According to HSE06+D3, monoclinic HfZrSeO5 (Pm, #6) (-1.5% uniaxial strain along [010]) has a first-shell Hf bond distance (max.) of 2.198 angstrom and an average transverse strain of 0.546 %. According to r2SCAN meta-GGA, monoclinic Ca4HfPtO8 (P2/m, #10) (-1.5% biaxial strain in the (010) plane) has a first-shell Hf bond distance (max.) of 2.121 angstrom and a lattice strain perpendicular to the (010) planes of 0.787 %. According to r2SCAN meta-GGA, orthorhombic CaPb2Hf3O9 (Cmmm, #65) (at 3 GPa) has a first-shell Hf bond distance (max.) of 2.056 angstrom and a ΔV/V0 of -1.589 %. According to r2SCAN+D3(BJ), monoclinic HfZrI4Cl2 (C2, #5) (-2% biaxial strain in the (001) plane) has a first-shell Hf bond distance (max.) of 2.516 angstrom and a lattice strain perpendicular to the (001) planes of 0.320 %. At the r2SCAN meta-GGA level, orthorhombic Ti12HfIn3 (Imm2, #44) (at 3 GPa) shows a first-shell Hf bond distance (max.) of 2.954 angstrom and a ΔV/V0 of -2.491 %. At the r2SCAN meta-GGA level, orthorhombic Hf3PbO (Cmcm, #63) (-2% biaxial strain in the (010) plane) shows a first-shell Hf bond distance (max.) of 2.357 angstrom and a lattice strain perpendicular to the (010) planes of 2.255 %. According to r2SCAN meta-GGA, Hf2N2O (C2/m) (+1% biaxial strain in the (001) plane) has a first-shell Hf bond distance (max.) of 2.428 angstrom and a lattice strain perpendicular to the (001) planes of -0.672 %. At the r2SCAN meta-GGA level, monoclinic HfZrMo4O16 (C2, #5) (at 5 GPa) shows a first-shell Hf bond distance (max.) of 2.236 angstrom and a ΔV/V0 of -4.563 %. At the HSE06 hybrid DFT level, monoclinic In2HfBr2I4 (C2/m, #12) (+1.5% biaxial strain in the (100) plane) shows a first-shell Hf bond distance (max.) of 2.863 angstrom and a lattice strain perpendicular to the (100) planes of -0.929 %. According to r2SCAN+D3(BJ), HfTiVSe6 (Cm) (+3% uniaxial strain along [010]) has a first-shell Hf bond distance (max.) of 2.656 angstrom and an average transverse strain of -0.836 %. According to HSE06 hybrid DFT, orthorhombic Cu4Cd2HfSnS8 (Amm2, #38) (-0.8% uniaxial strain along [100]) has a first-shell Hf bond distance (max.) of 2.398 angstrom and an average transverse strain of 0.279 %. At the r2SCAN meta-GGA level, OII-hafnia (-1% uniaxial strain along [010]) shows a first-shell Hf bond distance (max.) of 2.525 angstrom and an average transverse strain of 0.249 %.